According to TM, Cr2Ag2SbS6 (space group C2/m, monoclinic) (remark: doubtful: the gap is so narrow that the bands may be inverted) has a mean electron mass of 0.47 electron masses.
At the r²SCAN+D3(BJ)-ATM level, a neutral arsenic vacancy (VAs) (site 2 of 3) in Ga2AlAs3 (space group Cc, monoclinic) (supercell of 48 atoms) shows a calculated widest gap near the Fermi level of 0.464 eV and a calculated gap between filled and empty levels of 0.000 eV.
According to r²SCAN, a neutral boron vacancy (VB) (site 4 of 4) in B2NP (space group R3m, rhombohedral) (supercell of 32 atoms) has a calculated widest gap near the Fermi level of 0.796 eV and a calculated gap between filled and empty levels of 0.000 eV.
At the r²SCAN level, lithium incorporated on the palladium sublattice (LiPd) in YPt5Pd2 (space group Pbam, orthorhombic) (1/8 substitution) shows a density of states within about 0.4 eV of the Fermi level of 0.887 states/eV per atom.
At the HISS level, the (100) surface of Sr2TiPtO6 (space group I4/m) (5.5 Å film) shows an ionization potential of 6.50 eV.
At the HSE level, the (11-20) surface of NbV2C2 (space group R-3m) (6.0 Å film) shows a density of states within about 0.2 eV of the Fermi level of 0.542 states/eV per atom.
According to DFT-LDA, the (110) surface of NbVRu2 (space group P4/mmm, tetragonal) (slab thickness = 8.2 Å) (remark: doubtful: it includes the strain energy of another functional's geometry) has a surface energy of 3.02 J/m².
According to HSE, a neutral antimony vacancy (VSb) in SrPtSb (space group P-6m2, hexagonal) (supercell of 24 atoms) has a density of states within about 0.4 eV of the Fermi level of 0.403 states/eV per atom.
At the r²SCAN level, nickel incorporated on the cobalt sublattice (NiCo) in UCo (space group I213, cubic) (1/16 substitution) shows a substitution energy of -0.03 eV.
According to r²SCAN+SOC, the (10-11) surface of Pt2Sn5 (space group R-3m, rhombohedral) (slab thickness = 11.7 Å) (remark: doubtful: it includes the strain energy of another functional's geometry) has a surface energy of 0.53 J/m².
At the GGA-PBEsol level, Cs2K3CuBi2 (space group R3m, rhombohedral) shows a volume of 39.3 Å³ per atom.
According to vdW-DF-cx, a neutral aluminum-on-molybdenum antisite defect (AlMo) (site 3 of 3) in Mo3Cu4Al4 (space group Cm, monoclinic) (33-atom supercell, referenced to the pure elements) (remark: doubtful: it includes the strain energy of another functional's geometry) has a defect formation energy of -0.38 eV.
According to HSE, the (101) surface of Zr2BiO2 (space group I4/mmm, tetragonal) (slab thickness = 3.5 Å) has a density of states within about 0.2 eV of the Fermi level of 0.261 states/eV per atom.
At the r²SCAN+D3(BJ)-ATM level, the (110) surface of ZrAg2In (space group P4mm) (4.5 Å film) shows a density of states within about 0.2 eV of the Fermi level of 0.853 states/eV per atom.
According to rVV10, MgVI4 (space group P2/m, monoclinic) has a net moment of 0.50 μB per atom.
At the SCAN+rVV10 level, cadmium incorporated on the indium sublattice (CdIn) in chalcopyrite silver indium telluride (1/8 substitution) (remark: doubtful: it includes the strain energy of another functional's geometry) shows a substitution energy of 0.38 eV.
According to r²SCAN, La2PuB6C3 (space group R-3m) (remark: not the ground state) has a density of states within about 0.4 eV of the Fermi level of 0.316 states/eV per atom, a spin polarisation near the Fermi level of 27.31 % and a largest spin moment on one atom of 4.930 μB.
At the HSE level, YAgW2O8 (space group C2/m, monoclinic) shows a calculated widest gap near the Fermi level of 4.613 eV and a calculated gap between filled and empty levels of 4.613 eV.
At the PBEsol+U level, chlorine incorporated on the boron sublattice (ClB) in CuAl2-type dichromium boride (Cl doping level: 25%) shows a density of states within about 0.4 eV of the Fermi level of 0.866 states/eV per atom.
At the PET-OMat-S (machine-learned potential) level, HfZrPtAu (space group P4mm, tetragonal) shows an elastic constant C44 of 72.40 GPa, an energy of mixing from HfZrAu2 and HfZrPt2 in the P4mm structure of 29.64 meV/atom, a Poisson's ratio (Hill average) of 0.301, a longitudinal speed of sound in a polycrystal of 3.854 km/s, a transverse speed of sound in a polycrystal of 2.056 km/s and an elastic Debye temperature of 254.8 K.
At the vdW-DF2 level, TiCoNi4Al4 (space group Cm) (remark: doubtful: it includes the strain energy of another functional's geometry) shows an energy of formation of -0.54 eV per atom.
According to M06-SX, a neutral rubidium-on-gold antisite defect (RbAu) in Rb3K2AuBi2 (space group R-3m, rhombohedral) (supercell of 32 atoms) has a calculated widest gap near the Fermi level of 0.599 eV and a calculated gap between filled and empty levels of 0.599 eV.
At the GGA-PBEsol level, Ti4Fe2PdPtSb4 (space group I-4) shows an energy of mixing from Ti2FePtSb2 and Ti2FePdSb2 in the I-42d structure of 0.165 meV/atom.
At the HSE level, a neutral titanium vacancy (Vac_Ti) (site 1 of 2) in Ti2VMo5N4 (space group Pmm2, orthorhombic) (supercell of 24 atoms) shows a density of states within about 0.4 eV of the Fermi level of 0.403 states/eV per atom.
According to r²SCAN+rVV10, a neutral germanium vacancy (VGe) (site 3 of 3) in HfMn6Ge6 (space group P6/mmm, hexagonal) (39-atom supercell, referenced to the pure elements) (remark: doubtful: it includes the strain energy of another functional's geometry) has a defect formation energy of 2.41 eV.
According to DFT-LDA, the (110) surface of RbIn4I5 (space group I4/m) (7.7 Å film) has an electron affinity of 3.09 eV.
According to PBEsol+DMFT, Hf2Zr2MoWIr2 (space group P-4m2, tetragonal) has a calculated band gap of 0.00 eV.
According to PET-OMat-S (machine-learned potential), Sc3AuAl2 (space group P4/mmm, tetragonal) has a lowest optical phonon at the zone centre (negative if imaginary) of 73.81 cm⁻¹.
According to r²SCAN, BaIrRhCu (space group R3m, rhombohedral) has a density of states within about 0.2 eV of the Fermi level of 0.637 states/eV per atom, a mean Fermi velocity of 3.581 10⁵ m/s, a spin polarisation near the Fermi level of -50.36 %, a shear modulus (Hill average) of 33.65 GPa, a Young's modulus (Hill average) of 89.62 GPa and an elastic constant C11 of 239.5 GPa.
At the r²SCAN level, the (110) surface of ordered Ba0.5Sr1.5Zn (space group P4mm, tetragonal) (slab thickness = 11.1 Å) shows a surface energy of 0.47 J/m².
At the r²SCAN level, the (110) surface of CsCl-type CaPd (space group Pm-3m, cubic) (slab thickness = 14.7 Å) shows a work function of 3.09 eV.
At the DD-r²SCANH level, molybdenum oxytetrachloride (MoOCl4) (space group I4, tetragonal) shows a calculated widest gap near the Fermi level of 2.927 eV and a calculated gap between filled and empty levels of 2.927 eV.